formula	space group	case	theory	remark	result
Ge	Fd-3m	in compression along [100], other stresses relaxed	r²SCAN	-	deformation energy (0.8% compressive strain) 0.4 meV per atom; deformation energy (2% compressive strain) 2.9 meV per atom; deformation energy (4% compressive strain) 11.5 meV per atom; deformation energy (6% compressive strain) 25.6 meV per atom; deformation energy (8% compressive strain) 44.8 meV per atom; deformation energy (10% compressive strain) 68.3 meV per atom
GaP	F-43m	in tension along [100], other stresses relaxed	r²SCAN	-	deformation energy ΔE at 15% strain in tension 155.0 meV per atom; deformation energy ΔE at 17.5% strain in tension 209.8 meV per atom; deformation energy ΔE at 20% strain in tension 271.8 meV per atom; deformation energy ΔE at 22.5% strain in tension 340.0 meV per atom; deformation energy ΔE at 25% strain in tension 413.6 meV per atom; deformation energy ΔE at 27.5% strain in tension 491.0 meV per atom
GaAs (gallium monoarsenide)	F-43m, cubic	tensile loading in the [111] direction, uniaxial stress state	r²SCAN	-	deformation energy ΔE at 15% strain in tension 172.6 meV per atom; deformation energy ΔE at 17.5% strain in tension 217.5 meV per atom
InP (indium monophosphide)	F-43m, cubic	tensile loading in the [211] direction, uniaxial stress state	r²SCAN	-	deformation energy ΔE at 1% strain in tension 0.8 meV per atom; deformation energy ΔE at 2.5% strain in tension 4.6 meV per atom; deformation energy ΔE at 5% strain in tension 18.2 meV per atom; deformation energy ΔE at 7.5% strain in tension 40.1 meV per atom; deformation energy ΔE at 10% strain in tension 69.7 meV per atom; deformation energy ΔE at 12.5% strain in tension 105.8 meV per atom
C (carbon)	Fd-3m, cubic	[100] compression with full transverse and shear relaxation	r²SCAN	-	deformation energy (0.8% compressive strain) 1.3 meV per atom; deformation energy (2% compressive strain) 7.9 meV per atom; deformation energy (4% compressive strain) 31.7 meV per atom; deformation energy (6% compressive strain) 72.0 meV per atom; deformation energy (8% compressive strain) 129.0 meV per atom; deformation energy (10% compressive strain) 203.3 meV per atom
Al (aluminium)	Fm-3m, cubic	pure shear stress on the (110) plane in the [1-10] direction	r²SCAN	-	stored elastic energy under 1.4% shear deformation 0.4 meV per atom; stored elastic energy under 3.5% shear deformation 2.3 meV per atom; stored elastic energy under 7% shear deformation 9.3 meV per atom; stored elastic energy under 10.5% shear deformation 20.7 meV per atom; stored elastic energy under 14% shear deformation 35.9 meV per atom; stored elastic energy under 17.5% shear deformation 54.7 meV per atom
RuAl (ruthenium monoaluminide)	Pm-3m, cubic	under uniaxial strain perpendicular to (100), in-plane lattice parameters fixed	r²SCAN	run without spin, though a magnetic state lies lower at the highest stress; past the first instability in r2SCAN	deformation energy ΔE at 18% strain in tension 317.7 meV per atom; deformation energy ΔE at 21% strain in tension 409.0 meV per atom; deformation energy ΔE at 24% strain in tension 503.4 meV per atom; deformation energy ΔE at 27% strain in tension 597.2 meV per atom; deformation energy ΔE at 30% strain in tension 689.7 meV per atom
SiO2	P3121	α-quartz structure, in shear on (0001) along [-12-10], other stresses relaxed	r²SCAN	the indices depend on the axes' setting, which may be turned 180° about c from the usual one; past the first instability in r2SCAN	stored elastic energy under 14% shear deformation 38.7 meV per atom; stored elastic energy under 14.4% shear deformation 41.0 meV per atom
BN (boron nitride)	F-43m, cubic	tensile loading in the [110] direction, uniaxial stress state	r²SCAN	past the first instability in r2SCAN	deformation energy ΔE at 15% strain in tension 264.1 meV per atom; deformation energy ΔE at 17.5% strain in tension 337.2 meV per atom; deformation energy ΔE at 20% strain in tension 412.5 meV per atom; deformation energy ΔE at 22.5% strain in tension 488.5 meV per atom; deformation energy ΔE at 25% strain in tension 563.4 meV per atom; deformation energy ΔE at 27.5% strain in tension 635.8 meV per atom
ZrO2	P42/nmc	tetragonal structure, in shear on (011) along [100], other stresses relaxed	r²SCAN	-	stored elastic energy under 1.4% shear deformation 0.5 meV per atom; stored elastic energy under 2.4% shear deformation 1.3 meV per atom; stored elastic energy under 3% shear deformation 1.8 meV per atom; stored elastic energy under 3.5% shear deformation 2.3 meV per atom; stored elastic energy under 3.9% shear deformation 2.7 meV per atom; stored elastic energy under 4.4% shear deformation 3.1 meV per atom
Pt	Fm-3m	in shear on (001) along [100], other stresses relaxed	r²SCAN	a lower, probably false magnetic state was set aside	stored elastic energy under 5.2% shear deformation 4.9 meV per atom; stored elastic energy under 7% shear deformation 7.1 meV per atom; stored elastic energy under 10.5% shear deformation 7.7 meV per atom
Si (elemental silicon)	Fd-3m, cubic	ordered B-for-Si substitution (1 per 8 Si sites), Si7B (P-43m), uncharged cell, stretched in the [111] direction with all other strains free to relax	r²SCAN	-	deformation energy ΔE at 15% strain in tension 185.2 meV per atom; deformation energy ΔE at 17.5% strain in tension 245.5 meV per atom; deformation energy ΔE at 18.2% strain in tension 263.7 meV per atom; deformation energy ΔE at 18.8% strain in tension 276.6 meV per atom; deformation energy ΔE at 19.4% strain in tension 292.2 meV per atom
Al2O3 (aluminum(III) oxide)	R-3c, rhombohedral	α-Al2O3 structure type, biaxial tension, ε_xx = ε_yy, σ_zz = 0, z ⊥ (10-10)	r²SCAN	past the first instability in r2SCAN	elastic strain energy per atom under a biaxial strain of 12% 276.8 meV per atom
WSi2 (tungsten silicide)	I4/mmm, tetragonal	C11b-type structure, fully relaxed shear deformation in the (001)[100] system	r²SCAN	-	stored elastic energy under 21% shear deformation 374.6 meV per atom
Rh	Fm-3m	in tension along [100], other stresses relaxed	r²SCAN	run without spin, though a magnetic state lies lower at the highest stress	deformation energy ΔE at 1% strain in tension 1.4 meV per atom; deformation energy ΔE at 2.5% strain in tension 8.5 meV per atom; deformation energy ΔE at 5% strain in tension 32.9 meV per atom; deformation energy ΔE at 7.5% strain in tension 71.0 meV per atom; deformation energy ΔE at 10% strain in tension 120.5 meV per atom
LiNbO3 (lithium metaniobate)	R3c, rhombohedral	LiNbO3-type, (0001)[-1100] shear, other stress components relaxed	r²SCAN	-	stored elastic energy under 18.9% shear deformation 76.3 meV per atom; stored elastic energy under 21% shear deformation 90.0 meV per atom; stored elastic energy under 24.5% shear deformation 112.6 meV per atom